Calculated properties

* 2H-WSe2 (space group P63/mmc), O on Se's site next to a vacancy of W, 2H polytype, at the measured lattice, charge -2: r²SCAN (remark: such values missed their lab check, which had only other elements; the ground state's spin is unsure) initial-state Se 3d binding-energy shift from the perfect crystal (one atom 3.4 Å from the defect's centre, the highest in value of 3 sorts there) -0.62 eV, initial-state W 4f binding-energy shift from the perfect crystal (mean over 2 atoms 3.5 Å from the defect's centre) -0.69 eV, initial-state Se 3d binding-energy shift from the perfect crystal (one atom 4.1 Å from the defect's centre) -0.52 eV, initial-state Se 3d binding-energy shift from the perfect crystal (one atom 4.2 Å from the defect's centre) -0.54 eV, initial-state W 4f binding-energy shift from the perfect crystal (mean over 2 atoms 4.3 Å from the defect's centre) -0.80 eV